Computed values

formula, symmetry, case, method, result
ordered Hf0.75Ti0.25N, "C2/m, no. 12", +1.5% biaxial strain in the (010) plane, GGA-PBEsol, mean density of states in a window of roughly ±0.2 eV centred on EF 0.372 states/eV per atom
CuSnF6, R-3, +2% uniaxial strain along [0001], GGA-PBEsol, mean density of states in a window of roughly ±0.2 eV centred on EF 0.515 states/eV per atom; spin polarization around the Fermi energy -100 %; maximum local spin moment 0.768 μB; strain-induced change in total energy 1.065 meV/atom; applied uniaxial stress (σ > 0 for tension) 1.038 GPa
Ni3Zn3Sn2, "Pmm2, no. 25", +2% uniaxial strain along [001], GGA-PBE, mean density of states in a window of roughly ±0.2 eV centred on EF 0.448 states/eV per atom; strain-induced change in total energy 0.398 meV/atom; applied uniaxial stress (σ > 0 for tension) 0.473 GPa
fluorite-type Al2Cu, Fm-3m, -, SCAN, mean density of states in a window of roughly ±0.2 eV centred on EF 0.267 states/eV per atom; avg. Fermi velocity vF 11.90 10⁵ m/s
cubic perovskite BaFeO3, -, -, DFT-LDA, mean density of states in a window of roughly ±0.2 eV centred on EF 0.229 states/eV per atom; spin polarization around the Fermi energy -24.87 %; maximum local spin moment 2.600 μB
TiCuSb, "P6_3/mmc, no. 194", on the lattice of TiCuBi, r2SCAN meta-GGA, mean density of states in a window of roughly ±0.2 eV centred on EF 0.571 states/eV per atom; spin polarization around the Fermi energy 41.74 %; maximum local spin moment 0.986 μB
TaCu, C2/m, "-1.5% uniaxial strain along [100], other dimensions held", GGA-PBEsol, mean density of states in a window of roughly ±0.2 eV centred on EF 0.740 states/eV per atom; strain-induced change in total energy 2.594 meV/atom; applied uniaxial stress (σ > 0 for tension) -3.764 GPa
CrMoO6, "P4/mmm, no. 123", on the lattice of WMoO6, GGA-PBE, mean density of states in a window of roughly ±0.2 eV centred on EF 0.504 states/eV per atom; maximum local spin moment 0.345 μB
ordered Ta0.8Nb0.2C, "C2/m, no. 12", -, GGA-PBEsol, mean density of states in a window of roughly ±0.2 eV centred on EF 0.322 states/eV per atom
PbCu2O3, "Cmmm, no. 65", -, LDA+U, mean density of states in a window of roughly ±0.2 eV centred on EF 0.322 states/eV per atom
Ni3Pd, "C2/m, no. 12", -, WC, mean density of states in a window of roughly ±0.2 eV centred on EF 1.565 states/eV per atom; spin polarization around the Fermi energy -78.64 %; maximum local spin moment 0.746 μB
Hf2ZrSe4Te2, "P3m1, no. 156", -, GGA-PBEsol, mean density of states in a window of roughly ±0.2 eV centred on EF 0.205 states/eV per atom
MoReS4, -, "nanosheet, +1.5% biaxial strain in its plane", r2SCAN+SOC, mean density of states in a window of roughly ±0.2 eV centred on EF 0.469 states/eV per atom
Cd2SbBr, R-3m, -, TPSS, mean density of states in a window of roughly ±0.2 eV centred on EF 0.254 states/eV per atom; avg. Fermi velocity vF 7.119 10⁵ m/s
YCuOTe, "P3m1, no. 156", -, LDA (VWN), mean density of states in a window of roughly ±0.2 eV centred on EF 0.198 states/eV per atom; avg. Fermi velocity vF 2.949 10⁵ m/s
Ni2AuSn, Fm-3m, -, GGA-PBEsol, mean density of states in a window of roughly ±0.2 eV centred on EF 0.527 states/eV per atom; avg. Fermi velocity vF 6.690 10⁵ m/s